Sc2RuSn in P4/mmm by r2SCAN+SOC → average band velocity magnitude at E_F 5.255 10⁵ m/s
Sb2AsS2 in C2/m, Zn dopant on a Sb site (Zn_{Sb}) (3-fold site), 1/12 substitution by SevenNet-0 (machine-learned potential) (remark: doubtful: it includes the strain energy of another functional's geometry) → substitution energy E_sub -0.03 eV
MoAlSb, (100) film, about 9 Å thick, with Tl for the outermost Al by vdW-DF3-opt1 → density of states N(E) averaged over approximately E_F ± 0.2 eV 0.724 states/eV per atom
Ti3Ta4NbC4 in P3m1 by r2SCAN → formation energy -0.72 eV per atom
LaAuO(101) surface in P4/nmm, 14.1 Å thick by HSE06 → computed E_g (direct) 0.933 eV
chalcopyrite ZnSiAs2 in I-42d, Te substituting for As, 12.5% Te by r2SCAN → computed width of the largest electronic gap close to E_F 0.676 eV, computed HOMO-LUMO gap 0.000 eV; vs experiment: undoped ZnSiAs2 (chalcopyrite, I-42d): band gap 1.74 eV (300 K)
Cu2C3S3 in P-1, Sb dopant on a C site (Sb_{C}) (site 1 of 3), 1/12 substitution by r2SCAN → substitution energy E_sub 2.96 eV
Hf3Zr3TiN7 in I4mm, P dopant on a N site (P_{N}) (site 5 of 7), doped with 14.3% phosphorus by r2SCAN → a-axis length 3.236 Å, c lattice constant 34.12 Å, average distance from the dopant site to its 6 nearest neighbors 2.656 Å, relative variation of the volume per atom 10.50 %
GdAu2Si2 in I4/mmm, (100) surface, 6.3 Å film by HSE12s → work function 4.43 eV
In3Ga3PSb5 in Pmm2, neutral In vacancy (next to 4 Sb), 24-atom cell by r2SCAN → mean radial displacement of the defect's first coordination shell (positive outward) -0.387 Å, largest displacement of a host atom 0.407 Å
SrVO3 in P21/m by LDA → largest local spin magnetic moment μ_spin 0.945 μB
Al6N3P2As in Pm, Te dopant on an As site (Te_{As}), 1/4 substitution by r2SCAN → a-axis length 6.130 Å, lattice constant b 3.487 Å, c lattice constant 8.484 Å, average distance from the dopant site to its 4 nearest neighbors 2.556 Å, relative variation of the volume per atom 1.062 %
PdAu2Al6 in C2/m, neutral Au vacancy (V_{Au}), periodic cell with 45 atoms by rSCAN → density of states N(E) averaged over approximately E_F ± 0.4 eV 0.316 states/eV per atom
RuSn in Pm-3m by r2SCAN → a-axis length 3.207 Å
CaGa4O7 in C2/c, C dopant on a Ga site (C_{Ga}) (site 2 of 2), 1/8 substitution by HSE06 → computed width of the largest electronic gap close to E_F 2.544 eV, computed HOMO-LUMO gap 1.296 eV, total spin moment per cell 1 μB, largest local spin magnetic moment μ_spin 0.145 μB
In5Sn3 in P4/mmm, Pb dopant on a Sn site (Pb_{Sn}) (site 1 of 2), doped with 16.7% lead by LDA → density of states N(E) averaged over approximately E_F ± 0.4 eV 0.490 states/eV per atom